Relaxed structures from a DFT study of N on O's site near the interface of Al2O3 on Al0.25Ga0.75N(0001)

They can include metastable forms and reference structures, such as a clean host or a free molecule. Learned potentials proposed many of the starting structures, and made any amorphous part.

A periodic cell (Al71Ga56H4N76O78, charge +3), relaxed in r2SCAN:
285
Lattice="11.4785 0 0 -0.4415 11.47 0 -0.3357 -0.4538 23.5157" pbc="T T T"
N 3.469 0.871 0.013
N 5.551 3.17 0.021
N 0.772 10.066 0.048
N 2.507 3.993 0.124
N 10.925 4.782 0.135
N 7.809 5.481 0.057
N 0.333 1.67 0.195
N 8.696 2.391 0.159
N 4.682 6.277 0.198
N 6.883 8.577 0.186
N 6.511 0.152 0.316
N 1.708 7.066 0.283
N 10.005 7.837 0.326
N 3.919 9.312 0.259
N 9.094 10.905 0.322
Al 5.153 1.446 0.728
Ga 2.156 2.169 0.725
Ga 7.323 3.707 0.697
Ga 10.452 2.989 0.762
Ga 4.297 4.452 0.775
Ga 1.198 5.244 0.823
Ga 9.54 5.99 0.818
Ga 6.509 6.752 0.787
Ga 2.536 10.609 0.765
Ga 10.933 11.326 0.803
Al 8.261 0.706 0.882
Al 3.457 7.557 0.857
Ga 0.324 8.332 0.856
Ga 8.632 9.082 0.905
Al 5.637 9.826 0.867
N 5.152 1.382 2.668
N 2.133 2.156 2.696
N 10.496 2.956 2.708
N 7.375 3.715 2.685
N 4.296 4.477 2.727
N 6.501 6.782 2.736
N 3.378 7.542 2.739
N 5.638 9.876 2.749
N 2.53 10.652 2.718
N 10.931 11.356 2.743
N 8.223 0.668 2.757
N 1.22 5.289 2.767
N 9.589 6 2.765
N 0.371 8.29 2.793
N 8.701 9.076 2.816
Al 6.485 0.169 3.336
Al 3.424 0.918 3.332
Ga 5.619 3.179 3.323
Ga 2.529 3.959 3.348
Ga 0.348 1.681 3.353
Ga 8.716 2.46 3.351
Ga 10.93 4.732 3.384
Ga 7.811 5.488 3.363
Ga 4.733 6.268 3.361
Al 1.663 7.03 3.382
Ga 10.048 7.794 3.386
Ga 6.931 8.564 3.409
Ga 3.849 9.347 3.35
Ga 0.788 10.098 3.396
Ga 9.147 10.876 3.389
N 6.51 0.162 5.234
N 3.392 0.882 5.248
N 0.303 1.707 5.31
N 8.773 2.465 5.306
N 5.635 3.204 5.279
N 2.534 3.963 5.301
N 10.917 4.694 5.343
N 7.801 5.532 5.314
N 4.783 6.299 5.319
N 1.654 7.021 5.28
N 10.025 7.824 5.337
N 3.827 9.368 5.301
N 0.813 10.108 5.341
N 9.163 10.822 5.34
N 6.978 8.544 5.358
Ga 8.277 0.667 5.905
Ga 5.165 1.415 5.883
Ga 2.088 2.178 5.938
Al 10.494 2.944 5.941
Ga 7.408 3.722 5.911
Ga 4.308 4.493 5.893
Ga 9.595 6.014 5.921
Al 6.52 6.793 5.914
Ga 3.415 7.565 5.92
Ga 0.337 8.31 5.939
Al 8.723 9.071 5.93
Ga 5.623 9.851 5.904
Al 2.539 10.617 5.915
Ga 11.378 -0.097 5.951
Ga 1.211 5.243 5.951
N 5.164 1.432 7.832
N 4.269 4.48 7.844
N 6.53 6.792 7.809
N 8.748 9.081 7.833
N 2.564 10.589 7.816
N -0.059 -0.066 7.912
N 8.291 0.693 7.86
N 2.062 2.216 7.925
N 10.499 2.891 7.854
N 7.446 3.691 7.867
N 1.248 5.212 7.934
N 9.617 6.002 7.867
N 3.426 7.602 7.882
N 0.349 8.294 7.894
N 5.585 9.855 7.856
Al 8.751 2.429 8.446
Ga 5.641 3.216 8.412
Ga 4.757 6.282 8.411
Ga 6.959 8.602 8.438
Al 3.855 9.364 8.449
Ga 6.513 0.178 8.455
Ga 3.405 0.902 8.476
Al 0.332 1.675 8.519
Al 2.567 3.96 8.476
Ga 10.904 4.704 8.495
Ga 7.844 5.512 8.466
Ga 1.674 7.03 8.518
Ga 10.059 7.78 8.503
Ga 0.805 10.079 8.518
Ga 9.191 10.875 8.48
N 8.779 2.437 10.335
N 6.484 0.193 10.406
N 5.636 3.247 10.355
N 2.65 3.973 10.412
N 7.824 5.534 10.433
N 4.77 6.26 10.351
N 6.93 8.682 10.396
N 3.862 9.404 10.353
N 9.215 10.877 10.431
N 3.399 0.866 10.456
N 0.319 1.674 10.482
N 10.868 4.678 10.472
N 1.702 7 10.529
N 10.069 7.753 10.462
N 0.851 10.031 10.489
Ga 7.436 3.701 10.898
Al 4.408 4.518 10.933
Ga 1.211 5.171 10.929
Ga 3.507 7.601 10.939
Al 5.594 9.932 10.942
Ga 5.166 1.483 10.967
Ga 2.116 2.191 10.988
Al 10.45 2.906 11.016
Ga 6.509 6.853 10.951
Ga 8.752 9.105 10.971
Ga -0.06 -0.188 11.136
Ga 8.279 0.665 11.062
Ga 0.346 8.251 11.148
Al 2.554 10.582 11.074
Ga 9.558 6.003 11.161
H 8.23 0.626 12.597
O 4.817 4.68 12.71
O 5.332 10.034 12.702
O 4.876 1.948 12.819
O 7.444 3.432 12.757
O 0.961 4.923 12.782
O 6.564 7.3 12.774
O 4.002 7.557 12.772
O 9.033 8.977 12.813
O 10.431 2.901 12.85
O 2.569 10.743 12.873
O 1.993 2.337 12.962
O 9.066 6.146 13.048
O -0.266 10.759 12.965
O 0.247 7.89 13.068
Al 0.594 3.33 13.541
Al 8.143 7.662 13.545
Al 5.814 3.337 13.609
Al 4.149 6.033 13.596
Al 5.383 8.485 13.586
Al 8.826 2.935 13.825
Al 0.901 6.379 13.809
Al 4.126 10.828 13.85
Al 3.466 2.086 13.922
Al 10.553 9.238 13.889
Al 1.155 11.149 14.108
O 2.559 6.064 14.465
O 8.782 1.322 14.614
O 5.647 0.397 14.828
Al 9.415 5.884 14.81
O 6.87 8.526 14.778
O 3.236 0.588 14.909
O 4.331 3.353 14.871
O 4.263 9.309 14.861
O -0.225 5.815 14.988
O 0.524 0.802 15.059
O 6.943 2.966 15.058
O 9.388 4.065 15.108
O 9.426 7.713 15.053
O 0.684 9.708 15.112
O 9.466 10.228 15.078
Al 10.231 0.463 15.217
O 4.973 6.419 15.152
O 0.683 3.328 15.291
Al 7.159 1.071 15.43
O 7.585 5.828 15.59
Al 8.024 9.515 15.831
Al 3.398 6.202 16.013
Al 10.979 4.461 16.123
Al 6.52 7.204 16.061
Al 4.604 0.762 16.345
Al 7.491 4.161 16.289
O 7.29 10.992 16.418
Al 0.577 1.921 16.562
Al 4.441 3.684 16.629
O 1.441 7.738 16.641
N 2.711 7.84 16.577
Al 4.103 9.157 16.588
O 10.34 1.288 16.757
Al 0.605 9.392 16.807
O 6.228 1.404 17.003
O 9.868 5.781 16.986
O 7.849 8.166 17.029
Al 9.5 7.514 17.057
O 3.8 2.155 17.158
O 3.271 4.945 17.182
O 5.248 7.908 17.2
O 5.956 4.364 17.284
O 3.992 10.729 17.321
O 10.524 8.919 17.381
O -0.172 3.426 17.533
O 8.572 3.727 17.652
Al 7.175 0.303 17.935
O 1.486 1.29 17.993
Al 9.63 2.357 17.962
O 1.514 9.816 18.275
O 8.491 1.134 18.647
Al 9.075 5.242 18.64
Al 3.244 2.21 18.846
O 9.649 7.186 18.988
Al 5.022 7.584 18.959
Al 1.487 -0.09 19.133
Al 5.849 4.537 19.137
O 3.675 8.744 19.145
O 5.868 10.759 19.099
O 2.078 3.582 19.175
Al 2.87 5.207 19.211
O 4.579 5.913 19.215
O 1.596 6.544 19.2
Al 10.151 9.203 19.157
O -0.668 10.909 19.245
Al 0.265 3.385 19.349
O 8.595 10.084 19.253
Al 4.07 10.597 19.258
O 3.353 0.505 19.494
O 10.569 2.065 19.476
O 4.745 3.166 19.517
O 10.64 4.864 19.503
Al 1.896 8.359 19.491
Al 9.821 0.406 19.6
O 7.51 5.111 19.577
Al -0.227 6.586 19.757
O 6.449 8.037 19.79
Al 7.034 9.643 19.766
O 0.119 8.428 19.948
O 1.573 -0.385 21.026
O 2.988 5.056 21.137
O 6.692 2.011 21.201
O 0.525 3.539 21.217
O 3.958 10.493 21.18
O 9.26 0.537 21.309
O 2.043 8.538 21.308
O 3.362 2.198 21.416
Al 5.19 2.829 21.445
O 5.741 4.684 21.352
O 8.915 3.768 21.47
Al 7.556 5.035 21.54
O 10.789 6.285 21.491
O 4.776 7.541 21.55
O 9.96 9.177 21.537
O 7.17 9.678 21.525
Al 3.154 0.362 21.57
O 7.967 6.834 21.596
Al 0.469 9.489 21.638
Al 8.301 2.042 21.787
Al 2.21 3.56 21.768
Al 10.57 4.452 21.758
Al 6.581 7.983 21.77
Al 4.412 5.803 21.86
Al 3.637 8.898 21.927
Al 9.572 7.447 22.024
Al 8.701 10.392 22.025
H -0.014 1.198 22.688
H 6.21 -0.328 22.807
H 1.339 6.628 22.778

A periodic cell (Al71Ga56H4N76O78, charge +1), relaxed in r2SCAN:
285
Lattice="11.4785 0 0 -0.4415 11.47 0 -0.3357 -0.4538 23.5157" pbc="T T T"
N 3.47 0.877 0.026
N 5.561 3.166 0.029
N 0.799 10.056 0.012
N 2.515 3.991 0.12
N 10.931 4.782 0.121
N 7.817 5.475 0.062
N 0.344 1.669 0.19
N 8.707 2.385 0.155
N 4.694 6.271 0.199
N 6.904 8.574 0.184
N 3.93 9.307 0.201
N 6.524 0.15 0.311
N 1.72 7.062 0.269
N 10.019 7.836 0.324
N 9.116 10.9 0.312
Al 5.16 1.442 0.723
Ga 2.165 2.17 0.724
Ga 10.462 2.989 0.749
Ga 7.331 3.701 0.692
Ga 2.555 10.596 0.733
Ga 4.304 4.449 0.769
Ga 1.206 5.242 0.805
Ga 9.55 5.989 0.807
Ga 6.519 6.75 0.78
Al 3.469 7.565 0.828
Ga 0.342 8.337 0.835
Al 5.639 9.82 0.835
Ga 10.963 11.314 0.779
Al 8.276 0.696 0.868
Ga 8.647 9.081 0.897
N 8.23 0.665 2.749
N 5.158 1.382 2.668
N 2.138 2.158 2.699
N 10.502 2.955 2.703
N 7.381 3.713 2.687
N 4.3 4.477 2.727
N 6.505 6.783 2.734
N 3.383 7.546 2.721
N 5.64 9.876 2.73
N 2.539 10.65 2.704
N 10.942 11.354 2.731
N 1.224 5.29 2.758
N 9.593 6 2.761
N 0.378 8.291 2.781
N 8.707 9.076 2.812
Al 6.489 0.166 3.323
Al 3.428 0.915 3.321
Ga 0.352 1.681 3.342
Ga 8.72 2.459 3.342
Ga 5.622 3.181 3.317
Ga 2.532 3.963 3.341
Ga 4.734 6.272 3.348
Ga 3.853 9.348 3.336
Ga 10.934 4.734 3.374
Ga 7.815 5.49 3.356
Al 1.669 7.032 3.366
Ga 10.055 7.794 3.373
Ga 6.933 8.567 3.395
Ga 0.797 10.098 3.382
Ga 9.156 10.876 3.377
N 6.51 0.162 5.228
N 3.394 0.882 5.245
N 0.303 1.709 5.307
N 8.773 2.466 5.304
N 5.634 3.205 5.279
N 2.533 3.966 5.299
N 10.917 4.695 5.339
N 7.799 5.534 5.313
N 4.782 6.302 5.313
N 1.655 7.022 5.27
N 10.025 7.826 5.331
N 3.828 9.37 5.294
N 0.816 10.11 5.335
N 9.164 10.823 5.335
N 6.977 8.547 5.351
Ga 11.381 -0.096 5.943
Ga 8.277 0.667 5.899
Ga 5.167 1.416 5.881
Ga 2.09 2.18 5.932
Al 10.494 2.946 5.934
Ga 7.407 3.723 5.907
Ga 4.308 4.496 5.889
Ga 1.212 5.244 5.945
Ga 9.595 6.015 5.913
Al 6.518 6.795 5.907
Ga 3.416 7.566 5.913
Ga 0.338 8.31 5.928
Al 8.722 9.072 5.92
Ga 5.622 9.851 5.9
Al 2.542 10.616 5.909
N 5.16 1.437 7.836
N 4.263 4.487 7.843
N 6.523 6.797 7.805
N 8.74 9.085 7.826
N 2.563 10.591 7.815
N -0.063 -0.062 7.907
N 8.282 0.697 7.86
N 2.058 2.221 7.925
N 10.492 2.895 7.852
N 7.438 3.695 7.869
N 1.244 5.216 7.933
N 9.609 6.004 7.862
N 3.422 7.606 7.878
N 0.345 8.297 7.887
N 5.577 9.858 7.856
Al 8.742 2.434 8.443
Ga 5.63 3.226 8.421
Ga 4.75 6.289 8.418
Ga 6.95 8.606 8.442
Ga 6.504 0.18 8.464
Ga 3.4 0.906 8.478
Al 0.326 1.681 8.517
Al 2.564 3.967 8.481
Ga 10.899 4.71 8.494
Ga 7.835 5.519 8.466
Ga 1.672 7.035 8.519
Ga 10.051 7.784 8.497
Al 3.85 9.363 8.459
Ga 0.8 10.082 8.514
Ga 9.185 10.878 8.474
N 8.768 2.444 10.333
N 6.469 0.193 10.419
N 5.619 3.261 10.367
N 2.644 3.982 10.418
N 7.808 5.542 10.432
N 4.76 6.268 10.356
N 6.918 8.688 10.4
N 3.851 9.399 10.366
N 9.204 10.881 10.424
N 3.389 0.87 10.457
N 0.308 1.682 10.478
N 10.857 4.687 10.471
N 1.694 7.007 10.524
N 10.056 7.757 10.453
N 0.842 10.036 10.482
Ga 7.423 3.709 10.903
Ga 1.202 5.182 10.937
Ga 5.153 1.492 10.98
Ga 2.107 2.199 10.997
Al 10.44 2.915 11.017
Al 4.397 4.539 10.974
Ga 6.493 6.86 10.974
Ga 3.498 7.594 10.982
Ga 8.74 9.109 10.973
Al 5.58 9.929 10.973
Ga -0.07 -0.184 11.135
Ga 8.271 0.669 11.061
Ga 0.334 8.253 11.144
Al 2.544 10.584 11.083
Ga 9.542 6.012 11.169
H 8.234 0.636 12.595
O 4.803 4.725 12.749
O 5.295 10.017 12.728
O 4.854 1.971 12.82
O 10.416 2.918 12.847
O 7.424 3.43 12.757
O 0.962 4.943 12.782
O 6.534 7.32 12.785
O 3.963 7.516 12.813
O 9.015 8.977 12.807
O 2.551 10.751 12.875
O 1.979 2.353 12.962
O 9.018 6.144 13.037
O 0.216 7.884 13.045
O -0.285 10.765 12.95
Al 0.581 3.354 13.542
Al 5.789 3.355 13.62
Al 8.112 7.677 13.558
Al 5.326 8.47 13.639
Al 4.091 6.021 13.735
Al 8.804 2.93 13.828
Al 0.873 6.4 13.832
Al 3.447 2.086 13.934
Al 10.546 9.239 13.895
Al 4.093 10.82 13.892
Al 1.131 11.135 14.119
O 2.49 6.078 14.526
O 8.77 1.321 14.615
O 5.635 0.409 14.836
Al 9.364 5.875 14.807
O 6.844 8.53 14.795
O 3.222 0.585 14.913
O 4.291 3.386 14.851
O -0.286 5.785 14.944
O 4.2 9.313 14.889
O 0.505 0.804 15.049
O 9.403 7.706 15.029
O 6.915 2.965 15.057
O 9.345 4.056 15.109
O 0.66 9.675 15.06
O 9.444 10.226 15.061
Al 10.218 0.454 15.232
O 0.664 3.331 15.289
O 4.854 6.5 15.278
Al 7.152 1.069 15.441
O 7.531 5.83 15.581
Al 8.021 9.5 15.84
Al 10.954 4.464 16.119
Al 6.465 7.216 16.096
Al 3.075 6.389 16.181
Al 7.458 4.162 16.295
Al 4.623 0.762 16.381
O 7.31 10.994 16.419
Al 0.573 1.92 16.556
Al 4.37 3.775 16.597
O 1.42 7.495 16.571
Al 4.043 9.113 16.626
Al 0.721 9.133 16.713
O 10.334 1.305 16.756
O 6.254 1.398 17.021
O 9.841 5.763 16.96
O 7.877 8.156 17.03
O 3.83 2.194 17.136
Al 9.517 7.502 17.056
O 3.179 4.956 17.201
N 2.787 7.846 17.232
O 5.919 4.375 17.275
O 5.343 8.037 17.273
O 10.562 8.896 17.315
O 4.037 10.726 17.347
O -0.175 3.439 17.535
O 8.552 3.728 17.654
Al 7.203 0.291 17.942
O 1.517 1.31 17.966
Al 9.629 2.371 17.969
O 1.503 9.823 18.189
Al 9.074 5.257 18.644
O 8.512 1.132 18.655
Al 3.247 2.205 18.815
O 9.661 7.147 18.964
Al 5.049 7.609 18.976
Al 1.529 -0.114 19.066
Al 5.84 4.544 19.124
Al 10.233 9.238 19.066
O 5.935 10.767 19.138
O 2.089 3.555 19.205
Al 2.871 5.196 19.185
O 4.588 5.926 19.216
Al 2.012 8.284 19.229
O 8.65 10.07 19.234
O -0.636 10.939 19.215
O 1.567 6.446 19.271
Al 4.138 10.629 19.303
Al 0.275 3.39 19.352
O 3.809 8.828 19.367
O 3.379 0.511 19.469
O 10.581 2.071 19.475
O 4.754 3.162 19.522
O 10.62 4.844 19.532
Al 9.851 0.408 19.595
O 7.505 5.104 19.576
Al 7.094 9.607 19.749
Al -0.202 6.59 19.753
O 6.506 8.003 19.809
O 0.159 8.424 19.856
O 1.603 -0.395 20.994
O 3.021 5.033 21.142
O 6.699 1.998 21.208
O 0.533 3.531 21.225
O 2.064 8.497 21.222
O 3.999 10.569 21.242
O 9.286 0.53 21.305
O 3.379 2.19 21.432
Al 5.196 2.824 21.428
O 5.756 4.671 21.364
O 8.916 3.756 21.472
Al 7.564 5.025 21.535
O 10.812 6.29 21.491
O 10.013 9.163 21.533
Al 0.535 9.442 21.549
O 7.228 9.656 21.515
Al 3.155 0.366 21.578
O 8 6.813 21.608
O 4.823 7.522 21.57
Al 10.575 4.458 21.729
Al 8.311 2.029 21.782
Al 2.224 3.554 21.754
Al 6.613 7.969 21.76
Al 3.649 8.896 21.821
Al 4.43 5.797 21.856
Al 9.6 7.449 22.016
Al 8.753 10.376 22.011
H 0.005 1.201 22.684
H 6.204 -0.322 22.8
H 1.352 6.631 22.764

A periodic cell (Al71Ga56H4N76O78, charge +2, net moment 1 μB), relaxed in HSE06:
285
Lattice="11.4785 0 0 -0.4415 11.47 0 -0.3357 -0.4538 23.5157" pbc="T T T"
N 3.469 0.874 0.017
N 5.552 3.173 0.03
N 2.508 3.992 0.124
N 10.929 4.782 0.14
N 7.811 5.482 0.064
N 0.775 10.069 0.051
N 0.336 1.671 0.204
N 8.699 2.392 0.166
N 4.684 6.277 0.206
N 6.886 8.578 0.191
N 6.512 0.152 0.323
N 1.71 7.068 0.288
N 10.007 7.838 0.328
N 3.918 9.314 0.252
N 9.096 10.906 0.322
Al 5.153 1.447 0.732
Ga 2.159 2.169 0.731
Ga 7.324 3.707 0.701
Ga 10.456 2.989 0.769
Ga 4.296 4.452 0.779
Ga 1.203 5.244 0.824
Ga 9.543 5.991 0.819
Ga 6.511 6.753 0.79
Ga 2.54 10.611 0.764
Ga 10.936 11.327 0.807
Al 8.262 0.705 0.886
Al 3.459 7.561 0.859
Ga 0.328 8.335 0.857
Ga 8.635 9.084 0.906
Al 5.636 9.826 0.868
N 5.152 1.385 2.671
N 2.135 2.159 2.701
N 10.498 2.958 2.714
N 7.376 3.717 2.69
N 4.296 4.479 2.731
N 6.5 6.785 2.74
N 3.379 7.547 2.741
N 5.637 9.877 2.75
N 2.531 10.655 2.719
N 10.931 11.357 2.747
N 8.225 0.669 2.76
N 1.221 5.29 2.769
N 9.589 6.002 2.766
N 0.372 8.293 2.794
N 8.702 9.078 2.817
Al 6.484 0.17 3.333
Al 3.424 0.919 3.332
Ga 5.619 3.184 3.323
Ga 3.848 9.353 3.349
Ga 0.348 1.684 3.354
Ga 8.716 2.464 3.35
Ga 2.531 3.964 3.351
Ga 10.93 4.736 3.384
Ga 7.811 5.492 3.363
Ga 4.733 6.272 3.36
Al 1.663 7.033 3.38
Ga 10.048 7.795 3.385
Ga 6.932 8.566 3.407
Ga 0.789 10.101 3.396
Ga 9.147 10.876 3.39
N 6.511 0.164 5.234
N 3.393 0.885 5.25
N 0.304 1.709 5.312
N 8.773 2.467 5.308
N 5.635 3.206 5.281
N 2.534 3.966 5.304
N 10.917 4.697 5.345
N 7.801 5.535 5.316
N 4.783 6.302 5.32
N 1.654 7.023 5.279
N 10.025 7.826 5.337
N 3.828 9.371 5.301
N 0.814 10.111 5.342
N 9.165 10.824 5.342
N 6.979 8.547 5.358
Ga 8.28 0.669 5.902
Ga 5.167 1.417 5.88
Ga 2.088 2.181 5.937
Al 10.495 2.947 5.937
Ga 7.409 3.724 5.909
Ga 4.309 4.494 5.892
Ga 1.212 5.243 5.948
Ga 9.595 6.016 5.919
Al 6.521 6.793 5.911
Ga 3.416 7.567 5.916
Ga 0.339 8.312 5.935
Al 8.725 9.072 5.927
Ga 5.623 9.853 5.901
Al 2.541 10.618 5.912
Ga 11.381 -0.094 5.95
N 5.163 1.436 7.831
N 4.268 4.484 7.844
N 6.53 6.794 7.808
N 8.749 9.085 7.832
N 2.564 10.593 7.815
N -0.057 -0.062 7.912
N 8.29 0.696 7.859
N 2.062 2.22 7.925
N 10.499 2.896 7.853
N 7.444 3.695 7.866
N 1.248 5.216 7.934
N 9.617 6.004 7.866
N 3.426 7.605 7.88
N 0.35 8.297 7.892
N 5.585 9.859 7.854
Al 8.749 2.434 8.438
Ga 5.638 3.221 8.41
Ga 4.756 6.286 8.409
Ga 6.958 8.605 8.431
Al 3.856 9.366 8.445
Ga 6.511 0.182 8.453
Ga 3.404 0.906 8.472
Al 0.331 1.68 8.517
Al 2.566 3.965 8.475
Ga 10.905 4.707 8.492
Ga 7.844 5.515 8.462
Ga 1.675 7.034 8.516
Ga 10.059 7.784 8.498
Ga 0.807 10.081 8.515
Ga 9.192 10.88 8.475
N 8.779 2.447 10.327
N 4.772 6.263 10.348
N 6.482 0.197 10.403
N 5.634 3.251 10.353
N 2.649 3.978 10.411
N 7.821 5.538 10.43
N 6.933 8.686 10.389
N 3.86 9.404 10.35
N 9.217 10.88 10.427
N 3.397 0.871 10.451
N 0.318 1.679 10.482
N 10.868 4.686 10.469
N 1.703 7.003 10.525
N 10.07 7.756 10.458
N 0.852 10.032 10.486
Ga 7.432 3.706 10.896
Al 4.408 4.523 10.936
Ga 1.211 5.177 10.931
Ga 3.509 7.599 10.943
Al 5.594 9.933 10.935
Ga 8.282 0.672 11.046
Ga 5.162 1.486 10.964
Ga 2.116 2.197 10.989
Al 10.45 2.914 11.011
Ga 6.508 6.859 10.951
Ga 8.754 9.108 10.969
Ga -0.057 -0.185 11.131
Ga 0.348 8.25 11.148
Al 2.555 10.587 11.072
Ga 9.554 6.008 11.158
H 8.242 0.659 12.587
O 4.812 4.684 12.715
O 5.33 10.031 12.692
O 4.869 1.954 12.809
O 10.424 2.912 12.846
O 7.435 3.427 12.753
O 0.957 4.93 12.779
O 6.567 7.317 12.766
O 4.003 7.543 12.773
O 9.045 8.974 12.808
O 2.573 10.757 12.87
O 1.994 2.351 12.964
O 9.053 6.151 13.044
O -0.257 10.762 12.957
O 0.251 7.885 13.066
Al 0.588 3.34 13.541
Al 8.143 7.671 13.544
Al 5.806 3.333 13.609
Al 4.139 6.028 13.618
Al 5.377 8.486 13.587
Al 8.813 2.927 13.821
Al 0.898 6.378 13.826
Al 4.129 10.819 13.849
Al 3.467 2.075 13.921
Al 10.57 9.246 13.888
Al 1.151 11.146 14.118
O 2.551 6.046 14.474
O 8.781 1.318 14.612
O 5.641 0.409 14.816
Al 9.395 5.884 14.808
O 6.875 8.522 14.772
O 4.276 9.317 14.85
O 3.231 0.584 14.909
O 4.332 3.342 14.867
O -0.254 5.791 14.968
O 0.517 0.808 15.053
O 6.941 2.96 15.053
O 9.356 4.061 15.109
O 9.418 7.713 15.052
O 0.672 9.71 15.103
O 9.466 10.228 15.062
Al 10.23 0.459 15.218
O 4.957 6.422 15.166
O 0.658 3.325 15.29
Al 7.157 1.063 15.425
O 7.572 5.83 15.589
Al 8.039 9.5 15.821
Al 3.367 6.22 16.039
Al 10.955 4.454 16.118
Al 6.51 7.211 16.059
Al 4.61 0.744 16.345
Al 7.502 4.159 16.28
O 7.304 10.982 16.402
Al 0.569 1.919 16.56
Al 4.447 3.682 16.623
Al 4.055 9.123 16.569
O 1.394 7.673 16.683
N 2.706 7.813 16.653
O 10.339 1.288 16.755
Al 0.632 9.302 16.786
O 6.238 1.379 16.997
O 9.853 5.773 16.976
O 7.853 8.162 17.025
Al 9.501 7.509 17.057
O 3.82 2.146 17.159
O 3.282 4.927 17.184
O 5.258 7.926 17.201
O 5.966 4.347 17.284
O 3.994 10.706 17.311
O 10.515 8.925 17.367
O -0.178 3.424 17.531
O 8.574 3.722 17.652
Al 7.188 0.277 17.921
O 1.487 1.3 17.993
Al 9.631 2.352 17.961
O 1.504 9.808 18.269
O 8.498 1.116 18.637
Al 9.079 5.238 18.639
Al 3.244 2.207 18.839
Al 5.017 7.594 18.949
O 9.657 7.17 18.976
Al 1.493 -0.099 19.116
Al 5.851 4.539 19.131
Al 10.169 9.214 19.134
O 5.876 10.75 19.094
O 2.08 3.578 19.183
Al 2.88 5.202 19.215
O 4.586 5.917 19.214
O 1.602 6.527 19.247
O 3.683 8.751 19.191
Al 4.072 10.587 19.25
O -0.666 10.917 19.249
Al 0.266 3.383 19.347
O 8.605 10.075 19.271
O 3.356 0.501 19.483
O 10.563 2.068 19.476
O 4.744 3.174 19.522
O 10.643 4.859 19.502
Al 1.897 8.352 19.471
Al 9.822 0.405 19.605
O 7.514 5.102 19.58
Al -0.222 6.582 19.758
O 6.439 8.038 19.802
Al 7.038 9.635 19.771
O 0.114 8.424 19.942
O 1.578 -0.384 21.02
O 3.006 5.042 21.143
O 6.696 2.028 21.211
O 0.529 3.541 21.217
O 3.961 10.504 21.186
O 9.255 0.537 21.311
O 2.035 8.543 21.302
O 3.369 2.192 21.418
Al 5.191 2.837 21.448
O 5.746 4.687 21.362
O 8.918 3.768 21.482
Al 7.558 5.033 21.546
O 10.781 6.28 21.489
O 7.177 9.673 21.529
Al 3.156 0.358 21.569
O 7.967 6.834 21.602
O 4.777 7.538 21.568
O 9.971 9.177 21.553
Al 0.473 9.492 21.634
Al 8.3 2.045 21.799
Al 2.216 3.555 21.765
Al 10.573 4.452 21.762
Al 6.579 7.981 21.774
Al 4.418 5.802 21.868
Al 3.633 8.9 21.912
Al 9.573 7.448 22.025
Al 8.707 10.389 22.024
H -0.01 1.199 22.701
H 6.208 -0.33 22.815
H 1.346 6.634 22.785
